First-principles data

crystal; space group; theory; me* [m_0]
Li8SnO6; R-3; DFT (LDA); 0.64